Rb2Tl2BrCl5 (I4mm, No. 107) by DFT-PBEsol → reciprocal of the direction-averaged inverse hole effective mass 0.556 m_e
P-AuBr, ultrathin sheet, 1-layer slab by PBE+D3(BJ) (remark: doubtful) → reciprocal of the direction-averaged inverse hole effective mass 0.532 m_e
In2Ga2AlP5 (R3m) by DFT-r2SCAN → reciprocal of the direction-averaged inverse hole effective mass 0.283 m_e
LiAg3Mg2C4O12 (P1, No. 1) by DFT-PBE (remark: doubtful) → reciprocal of the direction-averaged inverse hole effective mass 6.293 m_e